Relaxed structures from a DFT study of B on Al's site next to Zr on Al's site in AlN (P63mc)

They can include metastable forms and reference structures, such as a clean host or a free molecule. Learned potentials proposed many of the starting structures, and made any amorphous part.

A periodic cell (Al148BN150Zr, charge +1), relaxed in r2SCAN:
300
Lattice="15.5355 0 0 -7.7677 13.4541 0 0 0 14.9367" pbc="T T T"
Al -0.007 1.808 0.004
Al 3.126 1.754 0.005
Al 6.215 1.752 0.012
Al 9.325 1.791 0.002
Al 12.428 1.789 0
Al -1.544 4.471 0.003
Al 4.66 4.473 0.003
Al 7.752 4.454 0.002
Al 10.874 4.473 0.001
Al -3.076 7.114 0.008
Al 9.288 7.117 0.005
Al 3.105 7.175 0.001
Al 6.201 7.166 0
Al -1.52 9.913 0.008
Al 1.559 9.876 0.005
Al 4.643 9.868 0.003
Al 7.706 9.864 0.007
Al -6.194 12.638 0.008
B -3.086 12.637 0.028
Al -0.049 12.58 0.004
Al 6.223 12.56 -0.001
N -3.11 12.57 1.691
N -0.002 1.797 1.902
N 3.105 1.792 1.897
N 6.221 1.793 1.902
N 9.325 1.795 1.9
N 12.429 1.793 1.899
N -1.553 4.484 1.902
N 1.555 4.484 1.898
N 4.661 4.484 1.901
N 7.766 4.48 1.9
N 10.875 4.486 1.9
N -3.106 7.174 1.901
N -0.002 7.181 1.898
N 3.107 7.177 1.9
N 6.214 7.176 1.901
N 9.319 7.175 1.9
N -1.56 9.869 1.895
N 1.553 9.869 1.902
N 4.658 9.867 1.902
N 7.767 9.865 1.9
N -6.212 12.565 1.896
N -0.004 12.563 1.896
N 3.105 12.557 1.897
N 6.22 12.555 1.897
N -4.658 9.869 1.966
Al 4.664 0.889 2.438
Al -1.572 11.68 2.435
Al 1.55 0.91 2.496
Al 7.773 0.901 2.491
Al 10.876 0.896 2.491
Al 13.981 0.897 2.491
Al 0.002 3.59 2.494
Al 3.108 3.588 2.487
Al 6.212 3.586 2.492
Al 9.321 3.586 2.492
Al 12.429 3.585 2.492
Al -1.546 6.273 2.497
Al 1.554 6.279 2.488
Al 4.658 6.277 2.491
Al 7.76 6.271 2.496
Al 10.874 6.274 2.499
Al -3.079 8.951 2.525
Al 0.004 8.973 2.492
Al 3.105 8.97 2.494
Al 6.205 8.967 2.497
Al 9.293 8.953 2.524
Al -4.641 11.713 2.473
Al 1.55 11.664 2.487
Al 4.659 11.662 2.489
Al 7.769 11.663 2.494
N 1.552 0.898 4.389
N 4.661 0.881 4.351
N 7.77 0.899 4.385
N 10.875 0.897 4.39
N 13.983 0.897 4.39
N 0.001 3.589 4.392
N 3.108 3.587 4.386
N 6.212 3.587 4.389
N 9.321 3.588 4.391
N 12.428 3.588 4.391
N -1.555 6.281 4.394
N 1.552 6.28 4.388
N 4.66 6.279 4.39
N 7.769 6.279 4.394
N 10.875 6.282 4.397
N -3.104 8.967 4.404
N -0.004 8.974 4.389
N 3.105 8.971 4.392
N 6.215 8.971 4.395
N 9.318 8.97 4.406
N -4.646 11.675 4.367
N -1.572 11.669 4.35
N 1.55 11.662 4.385
N 4.661 11.662 4.388
N 7.773 11.659 4.391
Al -0.001 1.796 4.982
Al 3.112 1.792 4.965
Al 6.212 1.79 4.964
Al 9.322 1.793 4.981
Al 12.428 1.793 4.98
Al -1.553 4.484 4.982
Al 1.555 4.485 4.98
Al 4.66 4.484 4.98
Al 7.766 4.481 4.982
Al 10.875 4.482 4.982
Al -3.106 7.173 4.996
Al 0.001 7.178 4.982
Al 3.106 7.176 4.98
Al 6.212 7.175 4.983
Al 9.319 7.172 4.995
Al -4.658 9.874 4.976
Al -1.552 9.877 4.977
Al 1.553 9.87 4.979
Al 4.658 9.869 4.981
Al 7.763 9.869 4.994
Al -6.211 12.562 4.978
Al -3.103 12.564 4.987
Al -0.006 12.559 4.963
Al 3.105 12.558 4.979
Al 6.214 12.558 4.981
N 0.002 1.794 6.881
N 3.11 1.793 6.867
N 6.212 1.792 6.866
N 9.319 1.793 6.881
N 12.428 1.794 6.88
N -1.554 4.486 6.881
N 1.555 4.485 6.88
N 4.66 4.484 6.88
N 7.767 4.484 6.881
N 10.874 4.485 6.881
N -3.107 7.181 6.895
N 0 7.178 6.881
N 3.106 7.176 6.88
N 6.213 7.176 6.881
N 9.321 7.179 6.894
N -4.66 9.872 6.881
N -1.556 9.871 6.879
N 1.551 9.869 6.879
N 4.66 9.868 6.88
N 7.77 9.867 6.893
N -6.209 12.557 6.88
N -3.109 12.558 6.882
N -0.004 12.557 6.865
N 3.105 12.557 6.879
N 6.215 12.557 6.88
Al 1.558 0.901 7.466
Al 4.661 0.904 7.463
Al 7.764 0.896 7.465
Al 10.874 0.897 7.469
Al 13.982 0.898 7.469
Al 0.002 3.589 7.468
Al 3.108 3.586 7.468
Al 6.212 3.584 7.466
Al 9.32 3.586 7.469
Al 12.429 3.587 7.469
Al -1.55 6.278 7.471
Al 1.554 6.279 7.47
Al 4.658 6.277 7.469
Al 7.763 6.276 7.471
Al 10.874 6.275 7.472
Al -3.108 8.977 7.48
Al 0 8.972 7.468
Al 3.105 8.97 7.467
Al 6.21 8.968 7.47
Al 9.325 8.974 7.482
Al -4.661 11.661 7.477
Al -1.549 11.664 7.465
Al 1.55 11.664 7.466
Al 4.659 11.662 7.469
Al 7.767 11.665 7.47
N 1.56 0.901 9.371
N 4.661 0.904 9.357
N 7.763 0.895 9.371
N 10.874 0.897 9.37
N 13.983 0.897 9.37
N 0.002 3.589 9.368
N 3.107 3.583 9.372
N 6.213 3.582 9.369
N 9.32 3.587 9.37
N 12.429 3.587 9.369
N -1.55 6.279 9.37
N 1.553 6.279 9.371
N 4.659 6.277 9.369
N 7.764 6.276 9.37
N 10.875 6.275 9.37
N -3.112 8.98 9.401
N -0.002 8.972 9.371
N 3.105 8.97 9.367
N 6.211 8.968 9.369
N 9.329 8.975 9.398
N -4.661 11.658 9.385
N -1.549 11.664 9.359
N 1.548 11.665 9.37
N 4.66 11.662 9.371
N 7.769 11.666 9.372
Al -3.106 7.166 9.948
Al 9.319 7.164 9.95
Al 7.756 9.872 9.949
Al -3.096 12.569 9.93
Al 0 1.797 9.953
Al 3.116 1.793 9.967
Al 6.21 1.791 9.965
Al 9.32 1.792 9.955
Al 12.428 1.793 9.957
Al -1.552 4.482 9.955
Al 1.556 4.484 9.959
Al 4.66 4.483 9.957
Al 7.764 4.479 9.957
Al 10.874 4.479 9.958
Al 0.002 7.178 9.958
Al 3.106 7.176 9.957
Al 6.21 7.174 9.957
Al -4.661 9.879 9.993
Al -1.542 9.883 9.959
Al 1.555 9.87 9.955
Al 4.656 9.868 9.955
Al -6.217 12.566 9.957
Al -0.003 12.559 9.967
Al 3.104 12.558 9.959
Al 6.211 12.56 9.96
N -3.105 7.162 11.847
N 7.75 9.873 11.848
N -3.091 12.575 11.81
N -0.001 1.797 11.853
N 3.125 1.782 11.879
N 6.205 1.784 11.873
N 9.32 1.791 11.856
N 12.429 1.792 11.858
N -1.552 4.481 11.855
N 1.559 4.481 11.862
N 4.661 4.482 11.858
N 7.762 4.474 11.858
N 10.874 4.48 11.86
N 0 7.182 11.863
N 3.107 7.177 11.858
N 6.212 7.174 11.859
N 9.317 7.159 11.85
N -1.541 9.895 11.867
N 1.555 9.871 11.855
N 4.654 9.869 11.855
N -6.211 12.569 11.864
N -0.016 12.555 11.877
N 3.102 12.556 11.862
N 6.217 12.556 11.865
N -4.66 9.891 11.973
Al 1.55 0.915 12.446
Al 10.874 0.897 12.446
Al 13.983 0.899 12.446
Al 0.002 3.588 12.445
Al 6.208 3.578 12.449
Al 9.319 3.582 12.446
Al 12.43 3.584 12.446
Al -1.544 6.268 12.443
Al 1.556 6.278 12.447
Al 4.656 6.275 12.446
Al 7.756 6.263 12.443
Al 10.874 6.27 12.441
Al -3.057 8.944 12.396
Al 9.271 8.944 12.4
Al 0.01 8.979 12.446
Al 3.104 8.971 12.445
Al 6.197 8.967 12.442
Al 1.545 11.662 12.45
Al 4.657 11.661 12.447
Al 7.773 11.664 12.443
Al -4.624 11.755 12.425
Al 4.672 0.867 12.482
Al 7.77 0.899 12.451
Al 3.114 3.582 12.451
Al -1.587 11.693 12.477
N 1.544 0.934 14.342
N 7.774 0.901 14.347
N 10.875 0.896 14.346
N 13.987 0.896 14.347
N 0.004 3.589 14.344
N 9.319 3.584 14.347
N 12.431 3.585 14.348
N 7.743 6.246 14.345
N -1.534 6.257 14.343
N 1.555 6.276 14.348
N 4.654 6.268 14.347
N 10.874 6.281 14.348
N -2.976 8.891 14.303
N 9.202 8.901 14.305
N 0.006 8.996 14.347
N 3.099 8.971 14.346
N 6.184 8.964 14.344
N 4.661 11.662 14.349
N 4.685 0.721 14.421
N 6.196 3.549 14.35
N 3.123 3.556 14.351
N 1.515 11.668 14.352
N 7.819 11.658 14.352
N -1.736 11.766 14.413
N -4.485 11.93 14.363
Zr -4.636 9.924 14.839
Al 1.563 4.474 14.935
Al 0.005 7.182 14.935
Al 3.094 12.559 14.935

A periodic cell (Al148BN150Zr, net moment 1 μB), relaxed in r2SCAN:
300
Lattice="15.5355 0 0 -7.7677 13.4541 0 0 0 14.9367" pbc="T T T"
Al 12.42 1.741 0.003
Al 0 1.803 0.004
Al 3.099 1.802 0.001
Al 9.362 1.786 -0.001
Al -1.559 4.474 0
Al 1.549 4.49 0.002
Al 4.654 4.498 0.003
Al 10.884 4.481 0.005
Al -3.117 7.157 0.006
Al 0.005 7.185 0.005
Al 3.115 7.166 0.006
Al 9.319 7.173 0.001
Al -1.597 9.825 0.004
Al -4.677 9.863 0
Al 1.638 9.871 -0.001
Al 4.639 9.907 0.006
Al 7.758 9.872 0.004
B 3.198 12.517 0.035
Al -6.255 12.562 0.005
Al -3.195 12.565 0.017
Al 6.187 12.582 0.016
N 3.132 12.547 1.708
N 0.003 1.799 1.903
N 3.106 1.795 1.902
N 6.213 1.79 1.896
N 9.32 1.78 1.891
N 12.434 1.79 1.898
N -1.555 4.483 1.9
N 1.553 4.487 1.902
N 4.661 4.484 1.904
N 7.771 4.478 1.896
N 10.876 4.479 1.903
N -3.111 7.168 1.906
N 0 7.176 1.904
N 3.11 7.169 1.905
N 6.215 7.175 1.899
N 9.322 7.172 1.901
N -4.664 9.865 1.903
N -1.563 9.855 1.902
N 1.566 9.855 1.894
N 4.662 9.864 1.9
N 7.768 9.867 1.903
N -6.222 12.559 1.906
N -3.121 12.557 1.913
N 6.223 12.565 1.908
N 0.002 12.525 1.971
Al 10.882 0.866 2.428
Al 4.657 11.668 2.442
Al 1.552 0.899 2.494
Al 4.658 0.897 2.496
Al 7.765 0.887 2.489
Al 13.988 0.901 2.493
Al 0 3.59 2.492
Al 3.106 3.589 2.492
Al 6.216 3.585 2.491
Al 9.323 3.577 2.486
Al 12.429 3.581 2.487
Al -1.554 6.276 2.491
Al 1.554 6.279 2.493
Al 4.664 6.277 2.493
Al 7.768 6.274 2.486
Al 10.872 6.272 2.494
Al -3.115 8.961 2.497
Al 0.003 8.973 2.485
Al 3.116 8.961 2.493
Al 6.215 8.969 2.488
Al 9.318 8.966 2.492
Al -1.568 11.644 2.508
Al -4.673 11.657 2.5
Al 1.593 11.653 2.453
Al 7.765 11.66 2.496
N 10.876 0.877 4.349
N 1.553 0.897 4.393
N 4.661 0.896 4.397
N 7.767 0.898 4.389
N 13.986 0.898 4.388
N 0 3.589 4.392
N 3.106 3.588 4.392
N 6.215 3.585 4.391
N 9.323 3.581 4.386
N 12.429 3.584 4.387
N -1.553 6.278 4.391
N 1.554 6.279 4.392
N 4.663 6.278 4.393
N 7.768 6.275 4.388
N 10.874 6.275 4.393
N -3.109 8.966 4.396
N 0.002 8.974 4.389
N 3.11 8.965 4.389
N 6.215 8.969 4.388
N 9.32 8.967 4.392
N -4.665 11.658 4.398
N -1.561 11.653 4.403
N 1.58 11.661 4.364
N 4.653 11.666 4.356
N 7.767 11.658 4.393
Al 0 1.795 4.982
Al 3.106 1.795 4.981
Al 6.217 1.791 4.984
Al 9.327 1.783 4.964
Al 12.424 1.786 4.961
Al -1.555 4.483 4.98
Al 1.553 4.486 4.982
Al 4.661 4.484 4.979
Al 7.77 4.481 4.976
Al 10.876 4.48 4.977
Al -3.108 7.172 4.982
Al 0.001 7.178 4.979
Al 3.109 7.174 4.982
Al 6.216 7.176 4.98
Al 9.32 7.173 4.98
Al -4.663 9.864 4.984
Al -1.554 9.863 4.988
Al 1.56 9.869 4.972
Al 4.661 9.871 4.966
Al 7.767 9.865 4.981
Al -6.218 12.557 4.984
Al -3.11 12.555 4.988
Al 0.009 12.551 4.955
Al 3.114 12.555 4.98
Al 6.209 12.557 4.966
N -0.002 1.794 6.882
N 3.105 1.795 6.88
N 6.218 1.792 6.886
N 9.325 1.789 6.87
N 12.427 1.792 6.865
N -1.554 4.485 6.881
N 1.553 4.486 6.882
N 4.661 4.485 6.879
N 7.77 4.484 6.876
N 10.876 4.482 6.877
N -3.106 7.174 6.881
N 0 7.177 6.879
N 3.107 7.178 6.882
N 6.215 7.177 6.88
N 9.321 7.175 6.88
N -4.662 9.865 6.882
N -1.552 9.867 6.89
N 1.556 9.87 6.876
N 4.662 9.869 6.868
N 7.767 9.866 6.882
N -6.217 12.558 6.883
N -3.106 12.555 6.889
N 0.004 12.555 6.868
N 3.108 12.555 6.877
N 6.211 12.557 6.869
Al 1.552 0.898 7.47
Al 4.658 0.898 7.467
Al 7.774 0.89 7.47
Al 10.879 0.897 7.461
Al 13.978 0.895 7.466
Al -0.001 3.589 7.471
Al 3.106 3.589 7.469
Al 6.216 3.59 7.465
Al 9.323 3.584 7.463
Al 12.429 3.583 7.467
Al -1.552 6.279 7.471
Al 1.553 6.281 7.471
Al 4.662 6.28 7.468
Al 7.768 6.278 7.469
Al 10.875 6.276 7.467
Al -3.109 8.968 7.47
Al 0.005 8.97 7.47
Al 3.111 8.974 7.467
Al 6.212 8.972 7.47
Al 9.32 8.968 7.471
Al -4.664 11.659 7.471
Al -1.546 11.664 7.476
Al 1.551 11.662 7.472
Al 4.664 11.659 7.464
Al 7.763 11.662 7.469
N 1.551 0.898 9.37
N 4.655 0.9 9.363
N 7.774 0.894 9.385
N 10.881 0.898 9.353
N 13.978 0.895 9.371
N -0.001 3.589 9.371
N 3.106 3.59 9.369
N 6.215 3.595 9.362
N 9.323 3.588 9.363
N 12.43 3.583 9.37
N -1.551 6.28 9.373
N 1.553 6.282 9.371
N 4.662 6.282 9.367
N 7.767 6.279 9.371
N 10.875 6.278 9.367
N -3.109 8.969 9.368
N 0.006 8.971 9.37
N 3.112 8.976 9.371
N 6.21 8.973 9.373
N 9.319 8.97 9.371
N -4.665 11.66 9.369
N -1.543 11.668 9.39
N 1.547 11.664 9.377
N 4.664 11.659 9.358
N 7.761 11.663 9.371
Al 6.206 1.801 9.941
Al 3.114 12.559 9.941
Al -0.003 1.794 9.958
Al 3.103 1.797 9.958
Al 9.34 1.796 9.953
Al 12.425 1.789 9.969
Al -1.555 4.484 9.961
Al 1.552 4.488 9.959
Al 4.659 4.489 9.955
Al 7.77 4.484 9.957
Al 10.877 4.484 9.955
Al -3.108 7.174 9.958
Al 0.001 7.18 9.967
Al 3.108 7.179 9.956
Al 6.214 7.179 9.96
Al 9.322 7.176 9.959
Al -4.663 9.867 9.96
Al -1.552 9.86 9.953
Al 1.558 9.868 9.963
Al 4.662 9.877 9.971
Al 7.766 9.869 9.96
Al -6.22 12.559 9.959
Al -3.114 12.561 9.953
Al 0.009 12.56 10.001
Al 6.206 12.556 9.968
N 6.192 1.813 11.832
N -1.559 9.848 11.846
N -3.121 12.561 11.847
N 3.117 12.556 11.816
N -0.004 1.797 11.858
N 3.101 1.798 11.859
N 9.359 1.799 11.851
N 12.419 1.782 11.876
N -1.557 4.484 11.863
N 1.551 4.49 11.859
N 4.656 4.492 11.853
N 7.773 4.482 11.86
N 10.881 4.487 11.854
N -3.109 7.171 11.856
N 0 7.189 11.871
N 3.11 7.176 11.854
N 6.214 7.183 11.862
N 9.322 7.176 11.859
N -4.664 9.867 11.861
N 1.57 9.862 11.865
N 4.662 9.889 11.88
N 7.766 9.87 11.86
N -6.227 12.56 11.858
N 6.199 12.556 11.873
N 0.014 12.577 11.958
Al 1.548 0.899 12.448
Al 4.656 0.899 12.442
Al 7.769 0.973 12.396
Al -0.001 3.59 12.448
Al 3.104 3.593 12.447
Al 6.207 3.6 12.444
Al 9.336 3.589 12.447
Al 1.554 6.285 12.449
Al 4.661 6.282 12.448
Al 7.768 6.28 12.449
Al 10.875 6.276 12.447
Al -3.116 8.96 12.446
Al 9.317 8.97 12.449
Al -1.59 11.625 12.432
Al -4.676 11.663 12.449
Al 10.88 0.848 12.482
Al 13.983 0.898 12.454
Al 12.425 3.579 12.451
Al -1.553 6.281 12.45
Al 0.007 8.995 12.462
Al 3.121 8.962 12.451
Al 6.212 8.98 12.454
Al 1.627 11.637 12.482
Al 4.632 11.689 12.491
Al 7.754 11.663 12.452
N 1.548 0.901 14.35
N 4.655 0.903 14.347
N 13.993 0.905 14.35
N 7.765 1.089 14.263
N 0 3.592 14.348
N 3.103 3.595 14.348
N 6.199 3.62 14.342
N 9.351 3.584 14.347
N 4.663 6.282 14.346
N 7.766 6.28 14.348
N 10.871 6.268 14.348
N -3.136 8.935 14.346
N 3.138 8.94 14.344
N 9.307 8.967 14.349
N -1.765 11.578 14.314
N -4.723 11.658 14.349
N 10.887 0.702 14.413
N 12.419 3.555 14.352
N -1.553 6.278 14.353
N 1.554 6.285 14.35
N 0.02 9.008 14.369
N 6.198 8.996 14.353
N 1.977 11.691 14.391
N 7.727 11.665 14.352
N 4.559 11.767 14.427
Zr 0.057 12.499 14.744
Al 6.195 1.84 14.935
Al 7.775 4.478 14.931
Al 6.21 7.187 14.935

A periodic cell (Al148BN150Zr, charge -1, net moment 2 μB), relaxed in r2SCAN:
300
Lattice="15.5355 0 0 -7.7677 13.4541 0 0 0 14.9367" pbc="T T T"
Al -0.015 1.794 0.005
Al 3.094 1.799 0.004
Al 6.19 1.808 0.008
Al 9.281 1.798 0.022
Al 1.542 4.491 0.001
Al 4.65 4.493 0.004
Al 7.768 4.477 0.002
Al 10.872 4.47 0.002
Al -3.103 7.173 0
Al 3.099 7.188 0.005
Al 6.229 7.155 0.002
Al 9.328 7.167 0
Al -4.65 9.864 0
Al -1.542 9.876 0.002
Al -6.189 12.554 0.002
Al -3.101 12.561 0.002
Al -0.024 12.59 0.022
B 2.615 12.841 0.011
N 2.71 12.786 1.448
N 4.669 9.656 1.839
N 6.4 12.655 1.839
N 0.003 1.823 1.902
N 3.099 1.8 1.902
N 6.196 1.804 1.905
N 9.289 1.837 1.914
N 12.413 1.784 1.874
N -1.564 4.485 1.896
N 1.544 4.49 1.9
N 4.651 4.488 1.902
N 7.762 4.484 1.9
N 10.869 4.486 1.901
N 6.234 7.138 1.898
N -3.108 7.176 1.899
N -0.006 7.184 1.896
N 3.083 7.158 1.902
N 9.327 7.171 1.901
N -4.654 9.864 1.901
N -1.558 9.87 1.901
N 1.554 9.884 1.874
N 7.775 9.862 1.896
N -6.172 12.558 1.898
N -3.11 12.562 1.9
N -0.054 12.563 1.914
Zr 4.462 11.775 2.097
Al 1.543 0.898 2.487
Al 4.649 0.9 2.492
Al 7.751 0.906 2.498
Al 10.85 0.898 2.492
Al 13.986 0.908 2.507
Al -0.005 3.597 2.491
Al 3.098 3.593 2.49
Al 6.205 3.596 2.492
Al 9.311 3.603 2.504
Al 12.42 3.576 2.479
Al -1.555 6.279 2.485
Al 1.543 6.278 2.491
Al 4.654 6.287 2.487
Al 7.775 6.268 2.495
Al 10.878 6.277 2.491
Al 6.229 8.932 2.493
Al -3.104 8.967 2.491
Al 0.005 8.982 2.479
Al 3.099 8.96 2.507
Al 9.324 8.967 2.488
Al -4.648 11.659 2.495
Al -1.572 11.662 2.504
Al 1.539 11.681 2.492
Al 7.807 11.666 2.493
N 1.55 0.899 4.392
N 4.652 0.899 4.393
N 7.751 0.907 4.398
N 10.846 0.925 4.398
N 13.985 0.908 4.402
N -0.003 3.593 4.393
N 3.1 3.591 4.392
N 6.207 3.594 4.393
N 9.313 3.599 4.401
N 12.426 3.585 4.383
N -1.554 6.279 4.388
N 1.547 6.278 4.393
N 4.657 6.28 4.392
N 7.772 6.274 4.395
N 10.877 6.277 4.392
N 6.229 8.949 4.39
N -3.104 8.968 4.392
N 0.001 8.973 4.383
N 3.098 8.961 4.402
N 9.327 8.966 4.391
N -4.655 11.659 4.395
N -1.568 11.662 4.401
N 1.515 11.671 4.398
N 7.793 11.657 4.39
N 4.717 11.627 4.475
Al 3.149 12.533 4.883
Al -0.004 1.797 4.984
Al 3.099 1.797 4.979
Al 6.203 1.8 4.982
Al 9.306 1.801 4.988
Al 12.419 1.785 4.977
Al -1.559 4.483 4.977
Al 1.547 4.488 4.982
Al 4.653 4.489 4.979
Al 7.762 4.487 4.987
Al 10.874 4.481 4.98
Al -3.106 7.175 4.979
Al -0.002 7.181 4.977
Al 3.102 7.177 4.984
Al 6.216 7.171 4.982
Al 9.323 7.174 4.98
Al -4.659 9.865 4.98
Al -1.55 9.868 4.98
Al 1.556 9.879 4.977
Al 4.672 9.866 4.969
Al 7.766 9.867 4.977
Al 6.22 12.547 4.969
Al -6.21 12.558 4.982
Al -3.112 12.56 4.987
Al -0.013 12.566 4.988
N 3.103 12.559 6.847
N 0.001 1.799 6.886
N 3.104 1.798 6.88
N 6.205 1.799 6.882
N 9.31 1.799 6.888
N 12.427 1.794 6.88
N -1.558 4.486 6.88
N 1.549 4.487 6.883
N 4.655 4.486 6.88
N 7.764 4.484 6.886
N 10.875 4.484 6.882
N -3.107 7.175 6.88
N -0.003 7.179 6.88
N 3.103 7.171 6.886
N 6.216 7.168 6.884
N 9.323 7.173 6.88
N 4.664 9.842 6.885
N -4.658 9.865 6.88
N -1.553 9.867 6.882
N 1.553 9.867 6.88
N 7.771 9.864 6.882
N -6.207 12.559 6.884
N -3.109 12.561 6.886
N -0.01 12.565 6.888
N 6.237 12.566 6.885
Al 10.87 0.884 7.447
Al 1.562 11.671 7.447
Al 4.664 11.658 7.414
Al 1.551 0.898 7.468
Al 4.655 0.9 7.471
Al 7.76 0.901 7.47
Al 13.981 0.893 7.469
Al -0.004 3.589 7.47
Al 3.103 3.59 7.469
Al 6.208 3.591 7.471
Al 9.319 3.587 7.47
Al 12.426 3.582 7.469
Al -1.554 6.278 7.469
Al 1.55 6.281 7.47
Al 4.658 6.28 7.468
Al 7.768 6.278 7.47
Al 10.876 6.277 7.468
Al -3.105 8.969 7.468
Al 0.004 8.974 7.469
Al 3.11 8.972 7.469
Al 6.213 8.967 7.47
Al 9.322 8.968 7.466
Al -4.66 11.66 7.47
Al -1.554 11.662 7.47
Al 7.769 11.662 7.47
N 4.669 11.655 9.333
N 1.553 0.899 9.367
N 4.656 0.9 9.371
N 7.759 0.902 9.368
N 10.871 0.892 9.357
N 13.978 0.895 9.375
N -0.004 3.59 9.37
N 3.103 3.59 9.37
N 6.209 3.59 9.371
N 9.32 3.588 9.37
N 12.427 3.584 9.372
N -1.553 6.278 9.372
N 1.55 6.28 9.37
N 4.659 6.278 9.367
N 7.771 6.276 9.369
N 10.878 6.276 9.369
N -3.104 8.968 9.369
N 0.002 8.972 9.372
N 3.106 8.973 9.375
N 6.218 8.966 9.372
N 9.328 8.965 9.365
N -4.657 11.658 9.369
N -1.554 11.661 9.37
N 1.555 11.665 9.357
N 7.773 11.658 9.372
Al 9.32 1.789 9.947
Al 3.128 12.545 9.936
Al 0.004 12.56 9.947
Al -0.004 1.792 9.954
Al 3.102 1.796 9.96
Al 6.209 1.797 9.959
Al 12.419 1.786 9.955
Al -1.558 4.482 9.961
Al 1.549 4.487 9.959
Al 4.656 4.488 9.96
Al 7.766 4.483 9.957
Al 10.874 4.482 9.957
Al -3.106 7.175 9.959
Al 0 7.18 9.961
Al 3.106 7.179 9.954
Al 6.215 7.173 9.954
Al 9.324 7.174 9.957
Al -4.658 9.865 9.957
Al -1.552 9.868 9.957
Al 1.556 9.878 9.955
Al 4.666 9.878 9.959
Al 7.773 9.863 9.952
Al 6.206 12.546 9.959
Al -6.212 12.558 9.954
Al -3.106 12.559 9.957
N 9.316 1.786 11.849
N 6.217 7.163 11.849
N 7.782 9.858 11.845
N 3.14 12.538 11.829
N -6.202 12.56 11.849
N 0.004 12.566 11.849
N -0.002 1.795 11.851
N 3.102 1.798 11.859
N 6.206 1.799 11.859
N 12.408 1.78 11.863
N -1.563 4.481 11.863
N 1.547 4.488 11.858
N 4.654 4.487 11.859
N 7.767 4.478 11.857
N 10.872 4.48 11.856
N -3.106 7.175 11.859
N -0.001 7.185 11.863
N 3.105 7.177 11.851
N 9.326 7.17 11.856
N -4.654 9.865 11.856
N -1.551 9.871 11.856
N 1.555 9.891 11.863
N 4.671 9.871 11.865
N 6.215 12.546 11.865
N -3.102 12.561 11.857
Al 1.548 0.896 12.448
Al 4.654 0.9 12.449
Al 7.758 0.902 12.446
Al 10.856 0.853 12.423
Al 13.978 0.889 12.432
Al -0.005 3.585 12.447
Al 3.101 3.591 12.45
Al 6.208 3.592 12.449
Al 9.32 3.578 12.44
Al 12.418 3.572 12.448
Al -1.553 6.278 12.45
Al 1.553 6.284 12.447
Al 4.659 6.284 12.448
Al 7.771 6.273 12.445
Al 10.877 6.273 12.448
Al -3.101 8.97 12.448
Al 0.008 8.985 12.448
Al 3.111 8.976 12.432
Al 6.228 8.961 12.433
Al 9.329 8.965 12.448
Al -4.654 11.66 12.445
Al -1.546 11.666 12.44
Al 1.582 11.699 12.423
Al 7.781 11.652 12.433
Al 4.666 11.657 12.554
N 10.773 0.747 14.329
N 1.546 0.898 14.348
N 4.648 0.901 14.348
N 13.977 0.9 14.317
N 12.404 3.538 14.346
N -0.007 3.589 14.343
N 3.098 3.593 14.349
N 6.204 3.596 14.348
N 9.322 3.573 14.341
N -1.55 6.276 14.349
N 1.549 6.284 14.343
N 4.656 6.284 14.348
N 7.783 6.26 14.341
N 10.883 6.266 14.347
N 6.262 8.921 14.319
N -3.092 8.968 14.347
N 0.03 9.015 14.346
N 3.102 8.972 14.317
N 9.342 8.957 14.346
N 7.833 11.643 14.319
N -4.637 11.656 14.341
N -1.54 11.667 14.341
N 1.632 11.823 14.329
N 7.735 0.916 14.35
N 4.767 11.598 14.445
Al 12.391 1.711 14.925
Al -1.569 4.466 14.932
Al 0.008 7.198 14.932
Al 4.699 9.8 14.894
Al 1.607 9.94 14.925
Al 7.78 9.859 14.928
Al 6.29 12.557 14.894
